A surface Zr atom (bonded to 6 O, and to N of the adsorbate; 1.3 Å below the adsorbate-free surface's top heavy atom) beside the adsorbed product of the step O-H* + O-Zr(NMe2)3* → (O)2Zr(NMe2)2* + HNMe2 (earlier: Zr(NMe2)4 binds at O-H and loses NMe2 as HNMe2) on hydroxylated m-ZrO2(-111) slab with 4.5 bridge-bonded OH per nm² of surface (θ = 0.75 nm⁻²) was studied in PBEsol ΔSCF on r2SCAN+rVV10 geometries (remark: its lab check passed, but had no case like this; the product may have lower forms; less sure for a transition metal in a compound), where its zirconium 3d5/2 core-electron binding energy shift (ΔCEBE) from the same level in the substrate equals -0.11 eV.